First-principles data

Calculations on Ag (Cmcm) with r2SCAN meta-GGA yield an E_f of 0.02 eV per atom.